Calculated properties

vdW-DF2 run on half-Heusler MnNiSb (space group F-43m) finished: longitudinal speed of sound = 4.32 km/s, transverse speed of sound = 2.25 km/s, Debye temperature = 281 K; vs experimental value: Debye temperature 312 K (bulk, from wave vector dependent scattering, inelastic neutron scattering)